{"formula": "CaScAgSn", "sg": "F-43m", "xc": "r2SCAN", "average volume per atom [Å³/atom]": 24}
{"formula": "Rb2YUSe4", "sg": "P2/m", "xc": "r2SCAN+rVV10", "modulus of the U atomic spin moment with SO coupling [Bohr magnetons]": 2.53, "net spin magnetisation including spin-orbit coupling [μB per formula unit]": 2.89}
{"formula": "ScNiPtSn", "sg": "F-43m", "xc": "r2SCAN", "optical reflectivity R at 450 nm [%]": 41, "optical reflectivity R at 550 nm [%]": 41, "optical reflectivity R at 633 nm [%]": 51, "optical reflectivity R at 650 nm [%]": 51}
{"formula": "YSeS", "sg": "P2_1/c", "xc": "r2SCAN", "ΔE_f [eV atom⁻¹]": -1.9}
{"formula": "C8H11N7O5", "sg": "P-1", "xc": "r2SCAN+rVV10 shifted to the HSE06 gap", "E_onset (direct absorption, α = 1/μm) [eV]": 3.45, "computed excess of the optical onset over the energy gap [eV]": 0.02, "E_onset (direct absorption, α = 10/μm) [eV]": 4.25, "optical absorption coefficient for vertical transitions at a wavelength of 589 nm [per μm]": 0.00, "ideal solar cell efficiency for a 0.5 μm thick absorber with direct absorption only [%]": 1.4}
{"formula": "Pd4Pt3Cu2", "sg": "C2/m", "xc": "r2SCAN", "palladium 4d density of states at the Fermi energy per eV per palladium atom": 1.37, "platinum 5d density of states at the Fermi energy per eV per platinum atom": 1.60, "copper 3d density of states at the Fermi energy per eV per copper atom": 0.39}
{"formula": "MnCu4Ga", "sg": "Cmmm", "xc": "r2SCAN", "site-projected magnetic moment of Mn [Bohr magnetons]": 3.78, "site-projected magnetic moment of Ga [Bohr magnetons]": -0.03}
{"formula": "Fe3Ni2Pt2", "sg": "C2/m", "xc": "r2SCAN", "site-projected magnetic moment of Ni [Bohr magnetons]": 0.77, "site-projected magnetic moment of Pt [Bohr magnetons]": 0.41}